Simulation summary

compound & space group & functional & minimum distance from V to any other atom [angstrom] \\
\hline
V2O5 & C2/m & PBE+D3(BJ) & 1.790 \\